HSE06@PBE run on ordered AgCl0.5Br0.5 in Imma finished: calculated band gap = 2.0 eV